Ge-doped AlAs (F-43m, 6.8×10²⁰ cm⁻³, 3.12% of As sites substituted) (periodic dopant array, charge state q = 0, cell fixed to the undoped r2SCAN lattice, local symmetry -43m) was studied in DFT (r2SCAN) (remark: not checked against measurements), where its average first-shell distance around germanium equals 2.442 Å, its Ge off-centering distance equals 0.00 Å and its average bond length of the replaced host atom before doping equals 2.459 Å.